According to r2SCAN-D4//ωB97X-D3(BJ), the gas-phase dissociative ionization e⁻ + GaCl2(NEtMe) → GaCl2⁺ + NEtMe + 2 e⁻ (remark: not checked against measurements) has a thermodynamic energy threshold E_thr at 0 K of 11.15 eV.
According to CCSD(T)//ωB97X-D3(BJ), the gas-phase dissociative ionization e⁻ + Rh(CO)(PF3) → Rh(PF3)⁺ + CO + 2 e⁻ (remark: not checked against measurements; a large triples correction) has a thermodynamic energy threshold E_thr at 0 K of 9.32 eV.
At the ωB97M-V//ωB97X-D3(BJ) level, the gas-phase dissociative electron attachment e⁻ + PCl2(SMe) → PCl(SMe) + Cl⁻ (remark: not checked against measurements) shows a thermodynamic energy threshold E_thr at 0 K of -0.22 eV.
According to B2GP-PLYP-D3(BJ)//ωB97X-D3(BJ), the gas-phase dissociative electron attachment e⁻ + TeO2Br2 → TeO2Br + Br⁻ (remark: not checked against measurements) has a thermodynamic energy threshold E_thr at 0 K of -1.48 eV.